DFT results

r²SCAN+U predicts that TcPuBa2O6 (Fm-3m, no. 225) has a Pu-site μ_spin magnitude (incl. SOC) of 3.33 Bohr magnetons and a Tc-site μ_spin magnitude (incl. SOC) of 1.64 Bohr magnetons. r²SCAN+rVV10 predicts that PuLi2NaBr6 (R3, no. 146) has a Pu-site μ_spin magnitude (incl. SOC) of 4.63 Bohr magnetons and a net spin moment with SOC of 4.86 μB per formula unit. r2SCAN predicts that Pt2SrO6 (P-31m, no. 162) has a Pt-site μ_spin magnitude (incl. SOC) of 0.28 Bohr magnetons and an O-site μ_spin magnitude (incl. SOC) of 0.15 Bohr magnetons. r²SCAN+rVV10 gives Re2BrCl8 (C2/m) a Re-site μ_spin magnitude (incl. SOC) of 0.73 Bohr magnetons. r²SCAN+rVV10 gives NpTl2K3S6 (C2/m, no. 12) a Np-site μ_spin magnitude (incl. SOC) of 2.80 Bohr magnetons. r2SCAN gives MgHfCo2 (P4/mmm) a Co-site μ_spin magnitude (incl. SOC) of 1.11 Bohr magnetons. r²SCAN+U predicts that FeSbO2 (R-3m, no. 166) has a Fe-site μ_spin magnitude (incl. SOC) of 3.88 Bohr magnetons and an O-site μ_spin magnitude (incl. SOC) of 0.20 Bohr magnetons. r2SCAN predicts that Pu3CuLi4Se8 (C2/m, no. 12) has a Cu-site μ_spin magnitude (incl. SOC) of 0.31 Bohr magnetons. r²SCAN+U predicts that Ce2SiO4Te (Pbcm, no. 57) has a Ce-site μ_spin magnitude (incl. SOC) of 0.95 Bohr magnetons and a net spin moment with SOC of 1.98 μB per formula unit. r2SCAN gives NpTlGeO5 (C2/c, no. 15) a Np-site μ_spin magnitude (incl. SOC) of 1.68 Bohr magnetons. r2SCAN predicts that CrPt9Al2 (P4/mmm) has a Cr-site μ_spin magnitude (incl. SOC) of 3.12 Bohr magnetons. r2SCAN gives PtCuSr2O6 (P2_1/c, no. 14) a Cu-site μ_spin magnitude (incl. SOC) of 0.84 Bohr magnetons, a Pt-site μ_spin magnitude (incl. SOC) of 0.38 Bohr magnetons, an O-site μ_spin magnitude (incl. SOC) of 0.22 Bohr magnetons and a net spin moment with SOC of 2.71 μB per formula unit. r²SCAN+U gives PuIn6O12 (R-3, no. 148) a Pu-site μ_spin magnitude (incl. SOC) of 1.96 Bohr magnetons and a net spin moment with SOC of 1.89 μB per formula unit. r²SCAN+rVV10 gives PuAg2Rb2Te4 (C2/m, no. 12) a Pu-site μ_spin magnitude (incl. SOC) of 4.45 Bohr magnetons. r2SCAN gives GdOs2 (P63/mmc) a Gd-site μ_spin magnitude (incl. SOC) of 7.07 Bohr magnetons, an Os-site μ_spin magnitude (incl. SOC) of 0.24 Bohr magnetons and a net spin moment with SOC of 6.73 μB per formula unit. r2SCAN gives Pu2CuNaO8 (P-1, no. 2) a Cu-site μ_spin magnitude (incl. SOC) of 0.63 Bohr magnetons and a Pu-site μ_spin magnitude (incl. SOC) of 1.32 Bohr magnetons. r²SCAN+rVV10 gives TiSc2K3Te6 (C2/m, no. 12) a Ti-site μ_spin magnitude (incl. SOC) of 0.92 Bohr magnetons. r²SCAN+U predicts that Fe2Yb2O7 (Fd-3m, no. 227) has an Yb-site μ_spin magnitude (incl. SOC) of 0.82 Bohr magnetons, a Fe-site μ_spin magnitude (incl. SOC) of 3.59 Bohr magnetons and a net spin moment with SOC of 6.15 μB per formula unit. r2SCAN predicts that Pt2Ru3V3 (Pmmm, no. 47) has a Ru-site μ_spin magnitude (incl. SOC) of 0.32 Bohr magnetons and a net spin moment with SOC of 1.50 μB per formula unit. r²SCAN+U gives RbLiNpO3 (Cmcm) a Np-site μ_spin magnitude (incl. SOC) of 2.49 Bohr magnetons. r2SCAN predicts that Rh2Ni6W (C2/m, no. 12) has a Ni-site μ_spin magnitude (incl. SOC) of 0.56 Bohr magnetons, a Rh-site μ_spin magnitude (incl. SOC) of 0.21 Bohr magnetons and a net spin moment with SOC of 3.29 μB per formula unit.